Calculated properties

With PBEsol, we obtain for the neutral point defect V$_{\mathrm{In}}$ in HfPd$_{6}$In (space group P4/mmm) (32-atom cell) a density of states within about 0.4 eV of the Fermi level of 0.676 states/eV per atom.
With WC, we obtain for Sc$_{3}$Ru$_{2}$Ni (space group P4/mmm) a density of states within about 0.4 eV of the Fermi level of 0.576 states/eV per atom.
With HSE06, we obtain for the point defect S$_{\mathrm{Se}}$ in Ti$_{3}$Se (space group P1) (1 in 8) a density of states within about 0.4 eV of the Fermi level of 0.520 states/eV per atom.
With vdW-DF-cx, we obtain for Ba$_{4}$PtPd$_{2}$ (space group I$\bar{4}$2d) a density of states within about 0.4 eV of the Fermi level of 0.511 states/eV per atom.